1. Ag₅CuSn₆ (#164): PBE formation energy 0.0 eV per atom
2. Al3Mn (Pm-3m): SevenNet-0 (machine-learned potential) formation energy -0.2 eV per atom; vs lab value: Al3Mn (phase not stated): formation enthalpy = -15.3 kcal/mol, or -0.166 eV/atom (298 K)